According to LDA, orthorhombic AgF<sub>2</sub> (+3% biaxial strain in the (001) plane, other dimensions held) has a density of states within about 0.4 eV of the Fermi level of 0.487 states/eV per atom.

According to revPBE, Pt<sub>3</sub>P [I-4, #82] has a density of states within about 0.4 eV of the Fermi level of 0.562 states/eV per atom.